First-principles data

Formula & Case & Method & Remark & Lower limit of log10 of the uptake-rate ratio Mo(110)/AlN at 250 °C & Lower limit of log10 of the uptake-rate ratio Mo(110)/AlN at 400 °C & Lower limit of log10 of the uptake-rate ratio Mo(110)/AlN at 550 °C & Upper estimate of log10 of the uptake rate on Mo(110) relative to AlN at 250 °C & Upper estimate of log10 of the uptake rate on Mo(110) relative to AlN at 400 °C & Upper estimate of log10 of the uptake rate on Mo(110) relative to AlN at 550 °C \\
\hline
bare Mo(110) compared with AlN(0001) terminated on its top Al atoms by NH2 (three sites in four) and NH3 (one site in four) & initial uptake of MoO2Cl2 after the inhibitor 3-hexyne (100 Pa; a layer with a one-molecule gap in each cell wherever it stays), precursor at 10 Pa & transition-state theory on optB88-vdW//r2SCAN+rVV10 (no better than guessing on published processes) & r2SCAN+rVV10 missed its lab check on sticking probabilities; first steps on ideal surfaces, not a film's selectivity; the limits are for a further step that takes 1 s or no time; this approach missed its lab check on selectivity; uptake on AlN is rough; uptake on Mo(110) may be too high & 3.0 & 3.7 & 4.0 & 6.0 & 5.9 & 5.9 \\